DFT results

Task: estimate the DFT-PBE result for LaTaO4 in Cmc21 (-3.6% biaxial strain in the (001) plane, other dimensions held).
Answer: elastic strain energy 39.69 meV/atom and mean in-plane stress σ_∥ (positive = tensile) -13.19 GPa

Q: What does DFT-r2SCAN give for W7Mo in No. 12 ((001)-plane biaxial strain: +2.4%) (remark: doubtful)?
A: The elastic strain energy is 30.12 meV/atom.

Task: estimate the DFT-PBE result for HfSi2O6 in C222 (+1% uniaxial strain along [010]).
Answer: elastic strain energy 0.409 meV/atom and axial stress under uniaxial loading (tensile positive) 0.789 GPa

Task: estimate the PBE+SOC result for Sn3SiGe4 in No. 156 ((11-20)-plane biaxial strain: -1.5%) (remark: doubtful).
Answer: elastic strain energy 2.348 meV/atom

Task: estimate the DFT-PBE result for zinc-blende CdTe in F-43m (+2.4% biaxial strain in the (001) plane).
Answer: elastic strain energy 4.361 meV/atom and mean in-plane stress σ_∥ (positive = tensile) 0.847 GPa

Q: What does MACE-MPA-0 (machine-learned potential) give for a nanosheet of BiSbSe3 (isotropic in-plane strain of +4%)?
A: The elastic strain energy is 19.38 meV/atom and the average in-plane stress (tensile positive) is 2.434 N/m.

Task: estimate the DFT-PBE result for Cs4PbSnSe6 in Cm (+2% biaxial strain in the (001) plane).
Answer: elastic strain energy 1.729 meV/atom and mean in-plane stress σ_∥ (positive = tensile) 0.330 GPa

Q: What does MACE-MPA-0 (machine-learned potential) give for PtNiGeSi in P21/m (+3% uniaxial strain along [100], other dimensions held)?
A: The elastic strain energy is 8.933 meV/atom and the axial stress under uniaxial loading (tensile positive) is 6.221 GPa.